Simulation summary

| crystal | symmetry | theory | surface energy σ [J m⁻²] |
|---|---|---|---|
| delafossite CuRhO2 (11-20) surface | - | r2SCAN+U | 1.60 |
| GdCo3B2 (11-21) surface | P6/mmm, no. 191 | r2SCAN | 2.27 |